DFT results

1. amorphous phase of InGaZnO4 (3 K/ps quench), O atom (bonded to 1 Ga and 3 Zn; 3.72 Å from the defect) at interstitial H (charge +1; as a hydroxyl; nearest metals Zn at 2.4 Å, In at 2.6 Å, In at 2.7 Å, In at 2.8 Å and In at 2.8 Å): LAK on r2SCAN geometries (remark: such values missed their lab check; a learned potential made the glass) C_Q (e²qQ/h) of ¹⁷O 3.10 MHz